Crystal & Symmetry & Theory & Result & experiment \\
\hline
ScIrSn & Imm2 & DFT (PBE) & calculated density 10.27 g/cm^3; energy relative to competing phases -92 meV per atom; atomisation energy per atom 5.66 eV atom⁻¹; Fermi-level density of states 0.50 per eV per atom & - \\
BaCo$_4$O$_8$ & C2/m & r2SCAN meta-GGA & calculated density 6.53 g/cm^3; energy relative to competing phases 28 meV per atom; atomisation energy per atom 4.92 eV atom⁻¹ & - \\
Au$_2$Ga$_3$Sn & Pn$\bar{3}$m & r2SCAN meta-GGA & calculated density 9.67 g/cm^3; energy relative to competing phases 42 meV per atom; atomisation energy per atom 3.25 eV atom⁻¹; Fermi-level density of states 0.28 per eV per atom & - \\
Na$_5$Ag$_2$F$_8$ & Immm & r2SCAN meta-GGA & calculated density 3.98 g/cm^3; energy relative to competing phases 30 meV per atom; atomisation energy per atom 3.58 eV atom⁻¹ & - \\
KB(OH)$_4$ & I4cm & r²SCAN+rVV10 & calculated density 2.13 g/cm^3; energy relative to competing phases 14 meV per atom; atomisation energy per atom 4.46 eV atom⁻¹ & - \\
K4LiInSn3 & Cc & DFT (PBE) & calculated density 3.08 g/cm^3; atomisation energy per atom 2.15 eV atom⁻¹ & - \\
LaCrIrO$_6$ & P312 & r²SCAN+U & calculated density 6.73 g/cm^3 & - \\
LiInS$_2$ & Pna2$_1$ & r2SCAN meta-GGA & calculated density 3.37 g/cm^3; energy relative to competing phases -63 meV per atom; atomisation energy per atom 3.61 eV atom⁻¹ & density 3.52 g/cm³ (single crystal, as-grown, yellowish) \\
NaHF2 & P63/mmc & optB86b-vdW & calculated density 1.83 g/cm^3; energy relative to competing phases 261 meV per atom & NaHF2 (R-3m): density 2.14 g/cm³ \\
LaAuAl & Pnma & DFT (PBEsol) & calculated density 9.05 g/cm^3; Fermi-level density of states 0.67 per eV per atom & - \\
Li$_3$Mn$_4$O$_8$ & C2/m & r²SCAN+U & calculated density 4.23 g/cm^3; energy relative to competing phases 33 meV per atom & - \\
SnNbF$_7$ & P2$_1$/m & r2SCAN meta-GGA & calculated density 4.61 g/cm^3; energy relative to competing phases -25 meV per atom; atomisation energy per atom 4.81 eV atom⁻¹ & - \\